Computed values

compound & system & method & remark & migration barrier of the pair of substitutional Pb and a vacancy on Rh sites (along [-101]) [eV] & migration barrier of the pair of substitutional Pb and a vacancy on Rh sites (along [1-21]) [eV] \\
\hline
Pb diffusion along the coincidence interface of Rh(111) with Al-terminated α-Al2O3(0001) & matched at 3:1 surface cells, rotated by 30°, Al2O3 strained by -2.2% and -2.2% & GGA-PBEsol & the same calculation in r2SCAN missed its lab check; an idealized interface; the cell's two interfaces act on each other across the thin layer & 2.11 & 2.11 \\